According to r²SCAN+rVV10 on r²SCAN geometries, one impact of a neutral 25 eV F atom on free monolayer of h-BN (incident along the normal, on a line that passes 0.71 Å from B at the top and 0.73 Å from N at the top, slab at 0 K, at the moment of the greatest force on the projectile) (remark: not checked against measurements; one trajectory, not a mean) has a potential energy change ΔE$_{pot}$ from the resting slab and far-off projectile of 11.90 eV.
According to r²SCAN, an O atom (bonded to 3 In and 1 Ga; 2.69 Å from the defect) at an O vacancy holding two H (charge +2; as one H on metal and a hydroxyl; the missing O was bonded to 2 In and 1 Ga; nearest metals Ga at 1.8 Å, In at 2.3 Å, In at 2.9 Å, In at 3.7 Å and Ga at 3.7 Å) in amorphous In-Ga-O with In:Ga = 1:1 (remark: not checked against measurements; a learned potential made the glass; without the cell's charged background, about 0.2 eV higher per unit of positive charge; with the core hole its sign may differ) has a ΔE$_{B}$(O 1s, initial state) with respect to the pristine-film O average of 1.02 eV and an initial-state oxygen 1s core-electron binding energy minus that of the same atom without the defect of 0.46 eV.
At the r²SCAN+rVV10 level, an O atom (in OH; bonded to H, and to Si of the surface; donating an H bond to N; one of 2 alike) of reacted H2O2 (split into 2 × OH (on Si)) on clean (0001) surface of β-Si$_{3}$N$_{4}$ (θ = 0.67 nm⁻²) (remark: the surface is metastable, as it has a lower form; other products may be lower) shows a d(O–H) of 0.98 angstrom, a d(O–Si_surf) of 1.60 angstrom, a r(H···N) as hydrogen-bond donor of 1.90 angstrom and a height z (z = 0 at the top heavy atom of the adsorbate-free surface) of 1.1 angstrom.
According to PW6B95-D3(BJ)//ωB97X-D3(BJ), the product complex of the gas-phase protolysis HfF3I + HI → HfF2I2 + HF (singlet) (remark: not checked against measurements) has a H$_{rel}$ (298 K, separated reactants as zero) of 4.4 kJ/mol.
At the harmonic transition-state theory on r²SCAN+rVV10//rev-vdW-DF2 level, the reaction CHCHCHCHCHCHO* → CHCHCCHCHCHO* + H* on Rh(100) (remark: the same calculation in rev-vdW-DF2 missed its lab check on barriers) shows a base-10 logarithm of the forward reaction rate constant in s⁻¹ at 200 °C of 9.8, a base-10 logarithm of the forward reaction rate constant in s⁻¹ at 300 °C of 10.3, a base-10 logarithm of the forward reaction rate constant in s⁻¹ at 400 °C of 10.7 and a log10 of the site-normalized backward rate constant in s⁻¹ at unit coverages, 300 °C of 5.6.
According to PBEsol on HSE06 geometries, Sb on Si's site next to Se on Si's site in diamond cubic Si (Fd-3m) (charge 0, spin 1/2, about C3v symmetry, nucleus: Sb with 3 Si at 2.54 to 2.55 Å, part of the defect, 3.94 Å from the atom with the most spin) (remark: probably depends on the cell's size) has a C$_{Q}$(¹²¹Sb) of 177 MHz and a net spin within the atom's Voronoi cell of 0.008 electrons.
According to PBEsol on HSE06 geometries, Pd on Zr's site in monoclinic ZrO2 (P21/c) (charge +2, spin 1, about C1 symmetry, nucleus: O with 3 Zr at 2.06 to 2.14 Å, 4.75 Å from the atom with the most spin) (remark: a lower, rearranged state exists; the sign means little, as η is near 1) has a ¹⁷O quadrupole coupling constant of -1.01 MHz.
At the HSE level, a Co substitutional on Hf (CoHf) in ordered Hf$_{0.5}$Zr$_{0.5}$O$_{2}$ (Pc) (polar orthorhombic phase, Hf and Zr in alternate (001) planes, charge +1, spin 1, about C1 symmetry, nucleus: O with 2 Hf at 2.01 to 2.23 Å and 1 Zr at 2.16 Å, 4.01 Å from the atom with the most spin) (remark: a lower, rearranged state exists; the ground state is unsure) shows an integrated p spin density inside the atomic PAW sphere of 0.035 electrons.
According to rev-vdW-DF2, a parallel bilayer of WSi2N4 in AbBcBbA AbBcBbA stacking (out-of-plane pressure of 2 GPa, stacking labeled bottom to top, anions in uppercase) (remark: not checked against measurements) has an energy (enthalpy) relative to AbBcBbA BcCaCcB stacking of 99.20 meV per unit cell and an interlayer spacing d (between the facing atomic planes) of 3.266 angstrom.
According to r²SCAN ΔSCF on r²SCAN+rVV10 geometries, a C atom (in C8H20HfO4; bonded to 2 H, O and C; C-O 1.41 Å, C-C 1.52 Å; one of 3 alike) of reacted Hf(OEt)4 (split into C6H15HfO3 (on O) and C2H5O (on Si)) on a-SiO$_{2}$ with OH coverage of 4.1 nm⁻² (θ = 0.34 nm⁻²) (remark: not checked against measurements; one small patch, and a learned potential made the glass; the surface is metastable, as it has a lower form; other products may be lower) has a core-level C 1s binding-energy shift (relative to C bonded to 2 H, O and C in gaseous Hf(OEt)4) of -0.49 eV and an initial-state part of the C 1s shift (relative to C bonded to 2 H, O and C in gaseous Hf(OEt)4) of 0.08 eV.
At the DD-PBE0 on HSE06 geometries level, the C-C pair (CO–CO) in β-Ga$_{2}$O$_{3}$ (C2/m) (charge +1, spin 1/2, on the O site with 3 Ga at a mean 1.91 Å and the O site with 3 Ga at a mean 1.91 Å, about Ci symmetry, nucleus: Ga with 5 O at 1.94 to 2.11 Å and 1 C at 2.13 Å, 2.13 Å from the atom with the most spin, mean of 2 alike) shows a C$_{Q}$(⁶⁹Ga) of -7.99 MHz and a net spin within the atom's Voronoi cell of 0.072 electrons.
At the DD-PBE0 on HSE06 geometries level, P on C's site next to Ti on Si's site in 4H-SiC (P63mc) (4H polytype, charge 0, spin 1/2, on the quasi-cubic site of C and the quasi-cubic site of Si, about Cs symmetry, nucleus: Ti with 4 C at 1.97 to 2.40 Å, 1 P at 2.36 Å and 1 Si at 2.63 Å, part of the defect and with the most spin) (remark: transition-metal guests' couplings missed their lab check; not fully relaxed; the orbital term is left out, and may be large) shows a ⁴⁷Ti anisotropic hyperfine coupling b (A∥ = a + 2b) of 10.3 MHz.